DFT results

| formula | system | method | remark | result |
|---|---|---|---|---|
| the transition state of the gas-phase ligand exchange Ni(tmeda)Cl2 + SiH2I2 → Ni(tmeda)ClI + SiH2ClI | triplet path; tmeda: tetramethylethylenediamine | ωB97X-D3(BJ) | - | breaking Ni–Cl bond length 2.47 angstrom; Mayer bond order (MBO) of the Ni–Cl bond being broken 0.40; breaking Si–I bond length 2.68 angstrom; Mayer bond order (MBO) of the Si–I bond being broken 0.70; length of the developing nickel–iodine bond 2.64 angstrom; Mayer's bond order for the nascent nickel-iodine bond 0.59 |
| bare Ir(100) following iodine adsorption, 10.2 × 10¹⁴ cm⁻² I added | removal of one surface atom as IrI3(g), 1.18 nm² cell | r2SCAN+rVV10 | not checked against measurements; a rebuilt layer, which a real surface needn't reach; an upper bound | lowest removal energy found among the sites, with any ligands supplied by the surface 3.25 eV |